Computed values

## Li2PbGeSe4 (I-42m)
optB86b-vdW results
effective mass of electrons: 0.34 mₑ

## MgScCuZn (F-43m), (110) surface, 4.5 Å film
v2-sregTM results
calculated Eg: 0.0 eV

## cubic PtAg7 (Fm-3m, cubic), neutral interstitial N atom, 32-atom cell
r²SCAN results
largest displacement magnitude among host-lattice atoms: 0.168 Å

## orthorhombic Ga3NAs2 (C222_1, orthorhombic), neutral missing As atom (site 2 of 2), 24-atom cell
GGA-PBEsol results
remark: doubtful: it relaxed to a cell whose proportions differ from the given one's by over 8%
calculated HOMO-LUMO energy gap ΔEHL: 0.000 eV

## monoclinic Ca9Ag18Cd2Ga16 (Cm, monoclinic), middle pair
HSE results
remark: doubtful: it includes the strain energy of another functional's geometry
E(pair) − E(isolated defects): 0.040 eV

## rhombohedral CdS (R3m, rhombohedral), (11-20) slab, 4.1 Å film
r²SCAN results
valence band maximum below the vacuum level: 6.4 eV
observed: CdS (P63mc): ionisation energy 7.21 eV

## triclinic ordered In0.25Al0.75Sb0.75As0.25 (P1, triclinic)
r²SCAN results
volume: 29 Å³/atom

## cubic Mn4GeS8 (F-43m, cubic), (0 0 1) slab, 9.3 Å film
r²SCAN results
calculated Eg: 0.0 eV

## cubic Ni6Zn2C (Fm-3m, cubic), Ag incorporated on the Zn sublattice, 1 in 8
HSE results
remark: doubtful
mean density of states in a window of roughly ±0.4 eV centred on EF: 0.202 states/eV per atom

## MgScPt (Pnma), (001) surface, 16.5 Å film
r²SCAN results
mean density of states in a window of roughly ±0.2 eV centred on EF: 0.591 states/eV per atom

## Ba2SrWO6 (C2/m), (010) surface, 9.0 Å film
PET-OMAD-S (machine-learned potential) results
surface energy per unit area: 1.0 J/m^2

## MgCd2Ga (Cmcm)
GGA-PBEsol results
formation energy from the elements: 0.0 eV/atom